Zn4TeSe2S (space group R3m); HSE06; formation enthalpy -0.80 eV/atom
hafnium telluride Hf3Te2 (space group I4/mmm); rev-vdW-DF2; formation enthalpy -0.60 eV/atom
Mg3Ga (space group Pm-3m); r2SCAN; formation enthalpy -0.08 eV/atom
manganese cobalt silicide MnCo3Si4 (space group R3); r2SCAN; formation enthalpy -0.41 eV/atom
calcium zirconium sulfide Ca6ZrS8 (space group Fm-3m); r2SCAN; formation enthalpy -2.33 eV/atom
Sc6Fe2Al (space group Immm); r2SCAN; formation enthalpy -0.13 eV/atom
copper magnesium gallium sulfide CuMg2GaS4 (space group I-42m); r2SCAN+rVV10; formation enthalpy -1.16 eV/atom
lanthanum tin selenide La2SnSe (space group I41/amd); r2SCAN; formation enthalpy -1.60 eV/atom
Hf5ZnSb3 (space group P63/mcm); r2SCAN+rVV10; formation enthalpy -0.60 eV/atom
YHg3 intermetallic (space group P63/mmc); r2SCAN; formation enthalpy -0.42 eV/atom
Y6BiO12 (space group R-3); r2SCAN; formation enthalpy -3.25 eV/atom
Er2GeSi2 (space group Immm); r2SCAN; formation enthalpy -0.73 eV/atom
zirconium tantalum nitride Zr4TaN4 (space group I4/m); r2SCAN; formation enthalpy -1.66 eV/atom
CdPo (space group F-43m); r2SCAN+rVV10; formation enthalpy -0.30 eV/atom
niobium sulfide Nb2S (space group P4/nmm); vdW-DF3-opt2; formation enthalpy -0.72 eV/atom
K2Cd(CO3)2 (space group R-3m); r2SCAN; formation enthalpy -1.73 eV/atom
GdAl2 intermetallic (space group Fd-3m); r2SCAN; formation enthalpy -0.57 eV/atom
HgGe(PO4)2 (space group C2/m); HSE06; formation enthalpy -1.86 eV/atom
bismite (Bi2O3); r2SCAN; formation enthalpy -1.28 eV/atom; vs measured: formation enthalpy = -574 kJ/mol (monoclinic, 298 K)
pyrochlore Er2Hf2O7; r2SCAN; formation enthalpy -3.85 eV/atom
TmBO3 (space group Ama2); r2SCAN+rVV10; formation enthalpy -3.37 eV/atom
BaSi2-type BaGe2; r2SCAN; formation enthalpy -0.63 eV/atom
K3VO4 (space group I-42m); r2SCAN; formation enthalpy -2.31 eV/atom
calcium cadmium arsenide Ca2CdAs2 (space group Cmc21); HSE06+D3; formation enthalpy -1.10 eV/atom
TiSi2O6 (space group C2/c); HSE06; formation enthalpy -2.99 eV/atom
rubidium tantalum fluoride Rb2TaF7 (space group Pmmn); r2SCAN; formation enthalpy -3.46 eV/atom
Sc4Rh7As6 (space group Im-3m); r2SCAN; formation enthalpy -1.04 eV/atom
Sr3Sc2Ge3O12 garnet; r2SCAN; formation enthalpy -2.90 eV/atom
Cu3TeSe4 (space group Cmmm); r2SCAN+rVV10; formation enthalpy -0.02 eV/atom
zinc aluminum oxide Zn3Al2O6 (space group R3m); r2SCAN; formation enthalpy -2.32 eV/atom
Zn5Te4S (space group Imm2); r2SCAN; formation enthalpy -0.62 eV/atom
Ba2YCu4O8 (space group Cmmm); r2SCAN; formation enthalpy -1.90 eV/atom